Task: estimate the rev-vdW-DF2 result for solid In(C9H19N2)2Cl (C9H19N2 has SMILES CCC(=NC(C)C)[N-]C(C)C) (molecular crystal, space group C2/c, Z = 2 in the primitive cell, hypothetical structure based on the Al analogue).
Answer: average In–Cl bond length 2.428 Å, average In–N bond length 2.227 Å, shortest intermolecular Cl···H distance 2.68 Å, shortest intermolecular C···H distance 2.71 Å, shortest intermolecular H···H distance 2.25 Å and shortest intermolecular In···C distance 4.33 Å